DFT results

Q: What does HSE06 hybrid DFT give for Mo3WN2 (Pmm2) (+2% uniaxial strain along [001], other dimensions held)?
A: The computed Eg is 0.0 eV.

Task: estimate the HSE06 hybrid DFT result for BaPbO3 (C2/m, No. 12).
Answer: computed Eg 2.2 eV

Task: estimate the HSE06 hybrid DFT result for HgZn5Te6 (C222).
Answer: computed Eg 1.7 eV

Task: estimate the r2SCAN meta-GGA result for Au3Si (I4/mcm).
Answer: computed Eg 0.0 eV